First-principles data

Q: What does DFT (PBE) give for Pt2Ge [Pnma] (on the lattice of Co2Ge)?
A: The average DOS within approximately ±0.4 eV of the Fermi level is 0.295 states/eV per atom.

Q: What does DFT (PBEsol) give for Ag3As [P63cm, no. 185]?
A: The average DOS within approximately ±0.4 eV of the Fermi level is 0.244 states/eV per atom.

Task: estimate the DFT (PBEsol) result for ordered Hf0.5Zr0.5C [Fd-3m, no. 227].
Answer: average DOS within approximately ±0.4 eV of the Fermi level 0.155 states/eV per atom and relative energy vs. R-3m ordering -0.001 meV per atom

Task: estimate the rev-vdW-DF2 result for B5N8Sb3 [Pmm2, no. 25] (with the lattice vectors of Al3B5N8).
Answer: average DOS within approximately ±0.4 eV of the Fermi level 0.253 states/eV per atom